Simulation summary

PBEsol on HSE06 geometries run on 4H-carborundum in P63mc, hexagonal, V(C)-P(C), 4H polytype, charge +2, spin 1/2, on the quasi-cubic site of C and the quasi-cubic site of C, about C1 symmetry, nucleus: C with 4 Si at 1.87 to 1.89 Å, 4.96 Å from the atom with the most spin, mean of 2 alike finished: isotropic ¹³C hyperfine coupling a = 17.7 MHz, axial ¹³C hyperfine coupling b (A∥ = a + 2b) = 2.96 MHz, net spin on the atom (in its Voronoi cell) = 0.030 electrons
DFT-HSE06 run on alpha-quartz silicon(IV) oxide, C(O)-C(O), charge +1, spin 1/2, about C1 symmetry, nucleus: C with 1 C at 1.30 Å and 2 Si at 1.87 Å, part of the defect and with the most spin (remark: this charge is never the stable one) finished: isotropic ¹³C hyperfine coupling a = 3.89 MHz, axial ¹³C hyperfine coupling b (A∥ = a + 2b) = 34.6 MHz, net spin on the atom (in its Voronoi cell) = 0.343 electrons, net s spin on the atom (in its PAW sphere) = 0.006 electrons, net p spin on the atom (in its PAW sphere) = 0.175 electrons